Within r²SCAN, CoSrSb2S5 (space group P2_1/c) is found to have a net magnetic moment of 0.00 μB per atom.
CoMn9Ge4 (space group I222) was studied in r²SCAN, where its net magnetic moment equals 0.11 μB per atom.
HfNi2BaO6 (space group C2/m) was studied in r2SCAN+U, where its largest atomic moment equals 0.97 μB, its magnetisation equals 0.00 T and its lead of parallel spins over the best other order equals -68 meV per magnetic atom.
Sr3Pm3TlSnN2 (space group R-3m) was studied in r2SCAN+rVV10, where its volume equals 26.1 Å³ per atom.